scalar-relativistic MP2 run on an isolated pair of neutral Hf and Tl atoms, lowest electronic state found, relative to the separate atoms (remark: not checked against measurements) finished: interaction energy (0.9 Å apart) = 524.7 eV, interaction energy (1 Å apart) = 324.1 eV, interaction energy (1.1 Å apart) = 205.9 eV